crystal & space group & theory & result \\
\hline
trigonal Ba3GaSb2O9 & P-3m1 & r²SCAN & absorption cross section per particle volume (C_abs/V) for a small sphere immersed in water, 400 to 700 nm 4.7 μm²/μm³; absorption cross section per particle volume (C_abs/V) for a small sphere immersed in water, 700 to 1350 nm 25 μm²/μm³ \\
C14H15NO2 & P21 & r²SCAN+rVV10 & cell volume per atom 8.1 A^3/atom \\